| crystal | space group | system | functional | remark | result |
|---|---|---|---|---|---|
| galena (PbS) | - | rhodium incorporated on the lead sublattice (RhPb) | DD-RSH-CAM | this method missed its lab check | highest stable charge 1 e |
| P substituting for Mo at the coincidence interface of tetragonal MoSi2(110) with β-Si3N4(0001) | - | A = 0.53 nm² per solute, coincidence lattice of 3:1 surface meshes, azimuthal rotation 29.9°, Si3N4 strained by 3.1% and 2.8% | r2SCAN | not checked against measurements; an idealized interface, with no sites tried inside the Si3N4; the fracture surfaces are metastable; holds only for this coverage, as the guest rebuilds the face; includes a transfer of charge that parted faces wouldn't have | free-surface segregation energy from a substitutional site in bulk MoSi2 (negative if bound) (solute on the Si3N4 fracture surface) -4.51 eV |
| bare hexagonal La2O3(0001) | - | surface O atom (bonded to 4 La; 0.8 Å below the adsorbate-free surface's top heavy atom) beside reacted HF (split into F (on La) and H (on O)), coverage 0.83 per nm² | r2SCAN+rVV10 | other products may be lower | shortest bond length O-La 2.30 Å; longest bond length O-La 2.67 Å |
| reaction Ru(C6H6)(chd)* → Ru(chd)* + C6H6* on Al-terminated RuAl(100) precovered with 1.2 chd per nm² | - | 1.61 nm² cell, chd: 1,3-cyclohexadiene | r2SCAN+rVV10//rev-vdW-DF2 | the same calculation in rev-vdW-DF2 missed its lab check on clean surfaces' barriers; DFT didn't follow the whole path | activation barrier from the adsorbed reactant 1.54 eV; energy of the transition state relative to the gas-phase reactant 0.71 eV |
| hydroxylated m-HfO2(-111) with 2.3 terminal OH, 2.3 bridging OH and 2.3 H2O per nm² | - | C atom (in C6H19HfN3; bonded to 3 H and N; C-N 1.46 Å; one of 4 alike) of reacted Hf(NMe2)4 (split into C6H19HfN3 (with H from the slab, on Hf and O) and C2H7N (with H from the slab, with no bond to the surface)), surface concentration Γ = 0.76 nm⁻² | HSE06 ΔSCF on r2SCAN+rVV10 geometries | its lab check passed, but had no case like this; other products may be lower | core-level C 1s binding energy (from the vacuum level of the adsorbate-free surface, calibrated to one measured line) 289.96 eV |
| F-doped α-Ga2O3 (space group R-3c), 1.04% F on the O sublattice, 6.5×10²⁰ cm⁻³ | - | neutral dopants in a periodic supercell, undoped r2SCAN lattice parameters, without SOC | TASK on r2SCAN geometries | the same calculation in HSE06 missed its lab check | theoretical change in the band gap on doping (between the host-like band edges) -0.044 eV |
| interstitial O near the interfaces of SiO2 on 4H-SiC(0001) and (000-1) | - | 0.4 Å into the amorphous SiO2 from interface 2, the C face, (000-1), of 4H-SiC against SiO2, bonded to 1 C + 1 Si at charge +1, bonded to 3 Si at charge -2 | HISS | one site in one model; a metastable level in HSE06; the same calculation in HSE06 missed its lab check | transition level above valence band of 4H-SiC (-1/-2) 3.25 eV |
| interstitial O in amorphous In-Ga-Zn-O with an In:Ga:Zn atomic ratio of 5:1:6 | - | electron chemical potential at the CBM, ½O2 as the reservoir | HSE06 | a learned potential made the glass; not checked against measurements, and a related check on crystals missed | standard deviation over sites of the formation energy (charge -2) 0.30 eV |
| non-crystalline Ga2O3 | - | reaction Ga-O + H2S → Ga-SH + H-O of one molecule with one Ga-O bond, for one 1.91 Å Ga–O bond chosen for its low-energy transition state, attacked Ga coordinated by 5 O, leaving O by 3 Ga, Ga–O–Ga angles 120° and 121° to that bond | rev-vdW-DF2 on r2SCAN+rVV10 geometries | barely checked against measurements; a learned potential made the glass; other bonds change too; probably about 0.2 eV too low, to judge by coupled cluster on molecules; the search is unsure in glasses with a metal; the attacked bond doesn't fully break | transition-state energy (relative to the free gas and the empty glass) 0.75 eV; activation barrier (from the molecule's lowest state beside the bond) 0.61 eV |
| BH3(ads) → BH2(ads) + H(ads) on Ru(0001) with 1.3 nm⁻² of preadsorbed hexafluoroacetylacetonate | - | 1.59 nm² cell, hfac: hexafluoroacetylacetonate | harmonic transition-state theory on optB88-vdW//rev-vdW-DF2 | the same calculation in rev-vdW-DF2 missed its lab check on clean surfaces' barriers; any barrier to entering the layer is left out | log10 of the reaction probability per collision from the gas (300 °C, if the layer doesn't block it) 0.0 |
| wurtzite AlN | P63mc | calcium-vacancy pair (CaAl–VN), total spin moment of 1 μB in the -1 charge state and 0 μB in the -2 charge state | HSE06 | - | mass-weighted displacement ΔQ between the charge states (-1/-2) 1.37 amu^½ Å; largest displacement of an atom between the charge states (-1/-2) 0.12 Å |
| 3C-SiC | F-43m | carbon-carbon pair (CSi–CSi), lowest-energy structure taken separately for each charge | r2SCAN | the pair may not be bound; not checked against measurements | transition level above valence band (+1/0) 0.00 eV; pressure coefficient of the transition level's height above the valence band (+1/0) -23 meV/GPa; pressure coefficient of the transition level's depth below the conduction band (+1/0) 20 meV/GPa |
| β-Si3N4 | P63/m | Al on Si's site next to Al on Si's site, charge -1, spin 1/2, about Cs symmetry, nucleus: N with 1 Si at 1.73 Å and 2 Al at 1.87 Å, with the most spin | HSE06 | - | principal ¹⁴N hyperfine value (smallest in size) -13.4 MHz; principal ¹⁴N hyperfine value (middle in size) -13.6 MHz; principal ¹⁴N hyperfine value (largest in size) 96.1 MHz; core-polarization part of the isotropic ¹⁴N hyperfine coupling -36.1 MHz |
| gallium zinc oxide (amorphous, 1 Ga per 1 Zn) | - | O atom (bonded to 2 Ga and 1 Zn; 2.74 Å from the defect) at interstitial H (charge -1; as a hydroxyl; nearest metals Zn at 2.4 Å, Zn at 2.5 Å, Ga at 2.6 Å, Ga at 2.7 Å and Zn at 2.7 Å) | HSE06 on r2SCAN geometries | such values missed their lab check; a learned potential made the glass; metals trap two of the electrons; includes a lasting rearrangement of the glass | quadrupole coupling C_Q of ¹⁷O 6.16 MHz |
| Ge(111), with one H on each top Ge atom | - | etch step (*Ge)3Ge(OH) + H2O(g) + NH3(g) → (*Ge)2Ge(OH)2 + *GeH + NH3(g) (H2O breaking the Ge-Ge back bond, with NH3 as the proton's relay), 1.25 nm² cell | RPBE//r2SCAN+rVV10 | not checked against measurements | co-adsorption energy of both molecules before reaction (negative if bound) -0.35 eV; reaction energy (from the separated reactants to the separated products) 1.25 eV; reaction energy (from the separated reactants to the separated products, at the best site found) 1.17 eV; reaction energy (from the separated reactants to the adsorbed products, before desorption) 1.27 eV; desorption energy of the gaseous product -0.02 eV |
| amorphous In-Ga-Zn oxide (In:Ga:Zn = 1:1:2) | - | O atom (bonded to 4 Zn; 2.79 Å from the defect) at an O vacancy with one H 3.1 Å away (charge -1; as H on metal; the missing O was bonded to 1 In, 1 Ga and 2 Zn; the metals nearest to the vacant site are In at 1.7 Å, In at 2.1 Å, Zn at 2.2 Å, Ga at 2.7 Å and Zn at 3.2 Å) | LAK on r2SCAN geometries | such values missed their lab check; a learned potential made the glass; metals trap two of the electrons, and in HSE06 such forms are almost never as stable as charge +1; includes a lasting rearrangement of the glass | quadrupole coupling C_Q of ¹⁷O -1.27 MHz |
| Mo | Im-3m | substitutional Si-Cl pair (both on Mo sites), cell with 108 lattice sites, actual separation 3.01 Å, nominal site separation 3.15 Å, 4 mutual host neighbours | r2SCAN | - | change in the relaxation volume on pairing -0.3 Å³; largest displacement of a host atom 0.04 Å; Bader charge of Si -0.52 e; shortest Si-Mo distance 2.66 Å; displacement of Si off the lattice site 0.18 Å; Bader charge of Cl -0.79 e |
| AlEt3 adsorbed on fluorinated rutile TiO2(110), with 5.2 terminal F and 5.2 bridging F per nm² | - | adsorbed without dissociation, 0.87/nm² | rev-vdW-DF2//r2SCAN+rVV10 | not checked against measurements; the gap nearly closes, so it's sensitive to the cell and method; depends on the slab's thickness; counts from the monomer, though the vapour can be largely dimers; the surface is metastable, as it has a lower form; at best metastable, as a reacted form is lower in r2SCAN+rVV10 | adsorption energy (negative if bound) -0.72 eV |
| a-InGaZnO (In:Ga:Zn = 2:1:2) | - | O atom (bonded to 2 In and 2 Zn; 3.61 Å from the defect) at an O vacancy holding two H (charge +2; as one H on metal and a hydroxyl; the missing O was bonded to 1 In, 1 Ga and 1 Zn; nearest metals Ga at 1.7 Å, In at 2.3 Å, Zn at 2.4 Å, In at 3.3 Å and Zn at 3.4 Å) | HSE06 on r2SCAN geometries | such values missed their lab check; a learned potential made the glass | quadrupole coupling C_Q of ¹⁷O -1.89 MHz |
| surface reaction SiHCl3_ad → SiHCl2_ad + Cl_ad on Si-terminated NbSi2(10-12) in the presence of 16.9 coadsorbed Nb per nm² | - | simulation cell of 1.53 nm² in the surface plane | harmonic transition-state theory on rev-vdW-DF2 | this method missed its lab check on clean surfaces' barriers; the surface itself rearranges; the layer rearranges into a lower form than its reference; an adsorbed state may be short-lived; it may split as it lands; counts from the reactant's rearranged layer; the layer is metastable; the path may rise further; only an estimate, as no saddle converged; may be too fast, as any rise to the separated fragments isn't counted; a reactant or product has no intact minimum | log10 of the forward rate constant in s⁻¹ (200 °C) 9.5; log10 of the forward rate constant in s⁻¹ (300 °C) 9.9; log10 of the forward rate constant in s⁻¹ (400 °C) 10.3 |
| anatase TiO2 co-doped with 1 Nd substituting for Ti and 1 interstitial H per 16 formula units | - | lowest-energy ordering found, zero-stress cell, space group Pm, a and b of the ideal anatase cell chosen so that a ≤ b, single domain at 0 K under fixed strain | r2SCAN+rVV10 with PBEsol's Born charges and ε∞ | this method missed its lab check | permittivity between fields of ±1 MV/cm (along b) 50.7; polarization induced by 1 MV/cm (along b) 4.40 μC/cm²; energy density stored at 1 MV/cm (along b) 2.18 J/cm³ |
| Zn-substituted AlP (F-43m, Al-site dopant fraction 6.25%, dopant concentration 1.5×10²¹ cm⁻³) | - | neutral dopants in a periodic supercell, undoped r2SCAN lattice parameters, without SOC | HSE06 on r2SCAN geometries | not checked against measurements | dopant scattering potential for holes (rms matrix element times cell volume, between states 0.81 Å⁻¹ apart and 0.16 eV from the band edge) 82 eV Å³ |
| alpha-quartz GeO2 | P3121 | Al on Ge's site next to Si on Ge's site, charge 0, spin 1/2, about C1 symmetry, nucleus: O with 1 Ge at 1.82 Å and 1 Al at 1.87 Å, with the most spin | DD-PBE0 on HSE06 geometries | HSE06, which gave the structure, may spread the hole too far | isotropic ¹⁷O hyperfine coupling a -56.4 MHz; axial ¹⁷O hyperfine coupling b (A∥ = a + 2b) -132 MHz; quadrupole coupling eQVzz/h of ¹⁷O -13.8 MHz; net spin on the atom (in its Voronoi cell) 0.886 electrons |
| gaseous IrCp(vtms)⁻ | - | doublet, rearranged, anion of: (cyclopentadienyl)(vinyltrimethylsilane)iridium | ωB97X-D3(BJ) | - | Hirshfeld charge on the Ir atom 0.02 e; Hirshfeld spin population on the Ir atom 0.73 |